Calculated properties

According to DFT (r2SCAN), Hf₂VFe₃ (#166) has a ⟨q_Bader⟩(Hf) of 1.24 e, a ⟨q_Bader⟩(V) of 0.29 e and a ⟨q_Bader⟩(Fe) of -0.92 e.
At the r²SCAN+rVV10 level, BaAg₂SiTe₃Se (#8) shows a ⟨q_Bader⟩(Ag) of 0.20 e, a ⟨q_Bader⟩(Ba) of 1.45 e, a ⟨q_Bader⟩(Si) of 1.31 e, a ⟨q_Bader⟩(Te) of -0.69 e and a ⟨q_Bader⟩(Se) of -1.09 e.